Simulation summary

r²SCAN predicts that NaEuTi₂O₆ (sodium europium titanium oxide) (Pmn2₁, No. 31) has a 300 K effective density of valence-band states NV of 2.8e+20 per cm³, a separation of the two highest valence bands in the VBM spin channel of 0.00 eV and an energy distance to the opposite-spin VBM of 0.22 eV.

r²SCAN+rVV10 predicts that C₂₀H₁₄CuN₁₀O₁₄S₄ (P1̄, No. 2) has a 300 K effective density of valence-band states NV of 5.7e+20 per cm³, a separation of the two highest valence bands in the VBM spin channel of 0.00 eV and an energy distance to the opposite-spin VBM of 0.01 eV.

r²SCAN gives Rb₂CoPu₃O₁₂ (rubidium cobalt plutonium oxide) (R3̄m, No. 166) a 300 K effective density of valence-band states NV of 1.1e+21 per cm³, a separation of the two highest valence bands in the VBM spin channel of 0.01 eV and an energy distance to the opposite-spin VBM of 0.34 eV.

r²SCAN predicts that K2PbCu(NO2)6 (Fmmm) has a 300 K effective density of valence-band states NV of 4.3e+19 per cm³, a separation of the two highest valence bands in the VBM spin channel of 1.30 eV and an energy distance to the opposite-spin VBM of 0.22 eV.

r²SCAN predicts that MgCr₂HfS₆ (magnesium chromium hafnium sulfide) (R3, No. 146) has a 300 K effective density of valence-band states NV of 5.8e+19 per cm³, a separation of the two highest valence bands in the VBM spin channel of 0.06 eV and an energy distance to the opposite-spin VBM of 0.09 eV.

r²SCAN+U+rVV10 predicts that Cs₂MoI₄Cl₂ (P1̄, No. 2) has a 300 K effective density of valence-band states NV of 1.8e+20 per cm³, a separation of the two highest valence bands in the VBM spin channel of 0.21 eV and an energy distance to the opposite-spin VBM of 0.06 eV.

r²SCAN gives Eu₂Mg₃H₁₀ (europium magnesium hydride) (C2/m, No. 12) a 300 K effective density of valence-band states NV of 2.2e+20 per cm³, a separation of the two highest valence bands in the VBM spin channel of 0.00 eV and an energy distance to the opposite-spin VBM of 2.49 eV.

r²SCAN predicts that KCuHF₆ (P1, No. 1) has a 300 K effective density of valence-band states NV of 9.8e+20 per cm³, a separation of the two highest valence bands in the VBM spin channel of 0.07 eV and an energy distance to the opposite-spin VBM of 0.04 eV.

r²SCAN predicts that Ba₃Gd₂IrO₉ (barium gadolinium iridium oxide) (P3̄m1, No. 164) has a 300 K effective density of valence-band states NV of 6.1e+19 per cm³, a separation of the two highest valence bands in the VBM spin channel of 0.00 eV and an energy distance to the opposite-spin VBM of 0.07 eV.

r²SCAN+U predicts that Co(SO₄)₂ (P1, No. 1) has a 300 K effective density of valence-band states NV of 7.1e+20 per cm³, a separation of the two highest valence bands in the VBM spin channel of 0.06 eV and an energy distance to the opposite-spin VBM of 0.11 eV.

r²SCAN predicts that Na₂Sc₂PaS₆ (sodium scandium protactinium sulfide) (C2/m, No. 12) has a 300 K effective density of valence-band states NV of 7.2e+20 per cm³, a separation of the two highest valence bands in the VBM spin channel of 2.30 eV and an energy distance to the opposite-spin VBM of 2.22 eV.

r²SCAN gives Ba2ZnReO6 (Fm-3m) a 300 K effective density of valence-band states NV of 7.1e+20 per cm³, a separation of the two highest valence bands in the VBM spin channel of 2.40 eV and an energy distance to the opposite-spin VBM of 2.42 eV.

r²SCAN+U gives CrAsO4 (Imma) a 300 K effective density of valence-band states NV of 1.5e+21 per cm³, a separation of the two highest valence bands in the VBM spin channel of 0.00 eV and an energy distance to the opposite-spin VBM of 0.06 eV.

r²SCAN predicts that CsLiRhF₆ (cesium lithium rhodium fluoride) (P312, No. 149) has a 300 K effective density of valence-band states NV of 9e+20 per cm³, a separation of the two highest valence bands in the VBM spin channel of 0.01 eV and an energy distance to the opposite-spin VBM of 0.28 eV.

r²SCAN predicts that K₂HgAcF₈ (potassium mercury actinium fluoride) (P1̄, No. 2) has a 300 K effective density of valence-band states NV of 1.1e+21 per cm³, a separation of the two highest valence bands in the VBM spin channel of 0.24 eV and an energy distance to the opposite-spin VBM of 0.16 eV.

r²SCAN+rVV10 predicts that C7H17EuO11 (P-1) has a 300 K effective density of valence-band states NV of 1.4e+21 per cm³, a separation of the two highest valence bands in the VBM spin channel of 0.00 eV and an energy distance to the opposite-spin VBM of 0.15 eV.

r²SCAN+U predicts that CdVO3 (Pnma) has a 300 K effective density of valence-band states NV of 5.9e+19 per cm³, a separation of the two highest valence bands in the VBM spin channel of 0.00 eV and an energy distance to the opposite-spin VBM of 1.59 eV.

r²SCAN predicts that TlCu(SeO₄)₂ (R3̄, No. 148) has a 300 K effective density of valence-band states NV of 5.1e+20 per cm³, a separation of the two highest valence bands in the VBM spin channel of 0.46 eV and an energy distance to the opposite-spin VBM of 0.06 eV.

r²SCAN+rVV10 gives Rb4FeS4 (P42/nmc) a 300 K effective density of valence-band states NV of 2e+20 per cm³, a separation of the two highest valence bands in the VBM spin channel of 0.00 eV and an energy distance to the opposite-spin VBM of 0.35 eV.

r²SCAN+rVV10 gives Cs4ScPu3S8 (R-3m) a 300 K effective density of valence-band states NV of 1.1e+21 per cm³, a separation of the two highest valence bands in the VBM spin channel of 0.00 eV and an energy distance to the opposite-spin VBM of 1.80 eV.

r²SCAN+rVV10 gives RbCuIrCl6 (C2) a 300 K effective density of valence-band states NV of 2.9e+20 per cm³, a separation of the two highest valence bands in the VBM spin channel of 0.12 eV and an energy distance to the opposite-spin VBM of 0.11 eV.

r²SCAN+U predicts that Ca6VO8 (I4/mmm) has a 300 K effective density of valence-band states NV of 9.2e+19 per cm³, a separation of the two highest valence bands in the VBM spin channel of 1.77 eV and an energy distance to the opposite-spin VBM of 1.77 eV.

r²SCAN gives Cu₅SnO₄(BO₃)₂ (P2₁/c, No. 14) a 300 K effective density of valence-band states NV of 1.7e+20 per cm³, a separation of the two highest valence bands in the VBM spin channel of 0.00 eV and an energy distance to the opposite-spin VBM of 0.03 eV.

r²SCAN predicts that Tl2SrNpF8 (Pmmm) has a 300 K effective density of valence-band states NV of 2.3e+20 per cm³, a separation of the two highest valence bands in the VBM spin channel of 0.12 eV and an energy distance to the opposite-spin VBM of 0.97 eV.